Q: What does evGW0@r2SCAN give for Al2SnIBr5 in #1 (remark: doubtful: the step to a band edge, which was taken from another method's bands, may not hold here)?
A: The calculated band gap is 4.17 eV.